Computed values

## ScCuAgAl3 [P63/mmc]
DFT (PBEsol) results
remark: doubtful: the cell and its end members may not have kept one structure
ΔH_mix relative to ScCu2Al3 (P6/mmm) and ScAg2Al3 (P6/mmm): 20.67 meV/atom